crystal & space group & case & functional & remark & result \\
\hline
NaC & Immm & Ba substituting for Na, 1 in 16 & DFT-r2SCAN & - & ΔE_sub 0.88 eV \\
LaCu4Ga & F-43m, cubic & Ni_Cu center, 1-in-16 replacement & AM05 & - & theoretical HOMO-LUMO gap 0.000 eV \\
Co2Ag3Cu & P3m1, trigonal & (11-20) surface, 6.7 Å slab & DFT-HSE06 & - & theoretical band gap 0.00 eV \\
Mg3ZrPt2 & Pmc21, orthorhombic & (110) surface, 11.2 Å slab & DFT-HSE06 & - & workfunction 3.87 eV \\
Mn2Sn3O8 & C2/m, monoclinic & - & WC & - & magnetic moment per atom 0.77 μB per atom \\
SnTe3 & P4/mmm & (110) surface, 12.6 Å film & MACE-MPA-0 (machine-learned potential) & - & surface energy per unit area 0.14 J/m2 \\
MgZn2WN4 & I-42m & (100) surface, 9.4 Å film & DFT-PBEsol & - & surface energy per unit area 2.23 J/m2 \\
Bi8O8TeS3 & C2/m, monoclinic & - & DFT-r2SCAN & - & reciprocal of the direction-averaged inverse hole effective mass 0.484 mₑ; excess enthalpy over a mechanical mixture of Pnnm Bi2O2S and Pnnm Bi2O2Te 12.66 meV/atom \\
NiCu4Al5 & P4/mmm, tetragonal & (110) surface, 8.3 Å slab & DFT-r2SCAN & - & density of states within about 0.2 eV of the Fermi energy 0.273 states/eV per atom \\
LiZrMn2Se6 & P-3m1 & neutral Zr-on-Se antisite (next to 3 Li and 3 Mn), 30-atom cell, from the pure elements & r2SCAN+rVV10 & - & energy of formation 2.57 eV \\
Na2TaNbO6 & R3, rhombohedral & - & DFT-HSE06 & - & theoretical band gap 4.06 eV \\
BiRhBr6 & C2, monoclinic & atomically thin sheet, 3 monolayers & r2SCAN+rVV10 & doubtful & reciprocal of the direction-averaged inverse hole effective mass 2.938 mₑ \\
Zr4InGeN2 & P-6m2, hexagonal & (11-20) surface, 8.1 Å slab & DFT-HSE06 & - & density of states within about 0.2 eV of the Fermi energy 0.390 states/eV per atom \\
FeCo3Ni8 & P-31m, trigonal & (10-10) surface, 7.4 Å slab & GAM & doubtful: it includes the strain energy of another functional's geometry & surface energy per unit area 2.53 J/m2 \\
SrZnO2 & R-3m & (11-20) surface, 5.7 Å film & DFT (LDA) & doubtful: it includes the strain energy of another functional's geometry & surface energy per unit area 0.65 J/m2 \\
Na2CdSnBr6 & R3, rhombohedral & Bi_Sn center, 1-in-4 replacement & DFT-r2SCAN & - & unit cell dimension a 7.320 Å; c-axis length 20.09 Å; ⟨dNN⟩ (dopant site, 6-fold coordination) 2.934 Å; ΔV_atom/V_atom 0.933 % \\